Simulation summary

We ran r2SCAN+rVV10 with HSE06 band edges on the hexagonal zirconium (0001)/monoclinic lanthanum tantalate (100) contact (remark: this method failed a lab check: a barrier's change between two metals on one substrate) and found that its E_c − E_F at the interface is 0.30 eV and its E_F − E_v at the interface is 4.70 eV.
When a film of ruthenium aluminide (110) on tin dioxide (101) is calculated with r2SCAN+rVV10 with HSE06 band edges, the E_c − E_F at the interface is -0.16 eV.
When the C15 MgCu2 (110)/tetragonal AlGaAs2 (100) [zincblende (110)] contact is calculated with r2SCAN+rVV10 with HSE06 band edges (remark: this method failed a lab check: a barrier's change between two metals on one substrate), the E_c − E_F at the interface is 0.90 eV and the E_F − E_v at the interface is 0.85 eV.
When the tetragonal titanium diantimonide (110)/cubic germanium telluride (100) contact is calculated with r2SCAN+rVV10 with HSE06 band edges (remark: this method failed a lab check: a barrier's change between two metals on one substrate), the E_c − E_F at the interface is 0.47 eV and the E_F − E_v at the interface is -0.18 eV.
When a Ti2AlC/gallium arsenide (110) stack is calculated with r2SCAN with HSE06 band edges (remark: this method failed a lab check: a barrier's change between two contacts on one III–V crystal; this method failed a lab check: a barrier's change between two nitrides or other such compounds on Si or Ge), the E_c − E_F at the interface is 0.39 eV and the E_F − E_v at the interface is 0.84 eV.
When a calcium monosilicide/silicon (001) stack, with interfacial Ge is calculated with r2SCAN with HSE06 band edges (remark: this method failed its lab check), the E_c − E_F at the interface is 0.54 eV and the E_F − E_v at the interface is 0.58 eV.
When the monoclinic tantalum diantimonide (20-1)/cubic barium telluride (100) contact is calculated with r2SCAN+rVV10 with HSE06 band edges (remark: this method failed a lab check: a barrier's change between two metals on one substrate), the E_c − E_F at the interface is 1.52 eV and the E_F − E_v at the interface is 0.52 eV.
We ran r2SCAN with hybrid band edges on a gallium phosphide channel with an a-Zr0.9Si0.1O2 dielectric (remark: a learned potential made the glass; this method failed its lab check) and found that its conduction-band offset ΔE_c (Zr0.9Si0.1O2 relative to GaP) is 1.093 eV and its valence-band offset ΔE_v (barrier for holes) is 2.37 eV.
We ran r2SCAN with hybrid band edges on a 4H-SiC channel with an a-Dy0.7Ge0.3O1.65 dielectric (remark: a learned potential made the glass; this method failed a lab check: barrier for electrons; 4f levels left out) and found that its conduction-band offset ΔE_c (Dy0.7Ge0.3O1.65 relative to 4H-SiC) is 0.245 eV.
We ran r2SCAN with hybrid band edges on a 4H-SiC channel with an a-Zr0.9Er0.1O1.95 dielectric (remark: a learned potential made the glass; this method failed a lab check: barrier for electrons; 4f levels left out) and found that its conduction-band offset ΔE_c (Zr0.9Er0.1O1.95 relative to 4H-SiC) is 0.272 eV.
When a NbAu2/diamond (001) stack is calculated with r2SCAN with HSE06 band edges (remark: this method failed its lab check), the E_c − E_F at the interface is 4.08 eV and the E_F − E_v at the interface is 1.22 eV.
When the cubic YPt3 (111)/orthorhombic ScAlN2 (100) [wurtzite (11-20)] contact is calculated with r2SCAN+rVV10 with HSE06 band edges (remark: this method failed a lab check: a barrier's change between two metals on one substrate), the E_c − E_F at the interface is 2.05 eV and the E_F − E_v at the interface is 2.16 eV.